| Compound | Space group | Case | Method | Residual resistivity [μΩ cm] | Residual resistivity per defect concentration [μΩ cm per % of sites] |
|---|---|---|---|---|---|
| CuAl2 | I4/mcm | randomly distributed substitutional Ag on Al sites, Al-site fraction 9%, overall site fraction 6.2/100, no phonons, direction-averaged | r²SCAN + Kubo-Greenwood on PBEsol geometries | 18.6 | 3.0 |
| NiAl | Pm-3m | randomly distributed substitutional Hf on Al sites, Al-site fraction 6%, overall site fraction 2.8/100, no phonons, direction-averaged | r²SCAN + Kubo-Greenwood on PBEsol geometries | 19.3 | 6.8 |